DFT results

interstitial H near the SiO₂/Si₀.₇₅Ge₀.₂₅(001) interface, with Si₀.₇₅Ge₀.₂₅ strained to match Si, 2.0 Å into the amorphous SiO2 from interface 2, bonded to 1 O at charge +1, bonded to 1 H at charge -1 | HISS (remark: one site in one model; the defect moves or rebonds away from this site; its depth differs with its charge; the same calculation in HSE06 missed its lab check) | Et − Ev (+1/-1), Si₀.₇₅Ge₀.₂₅ 0.85 eV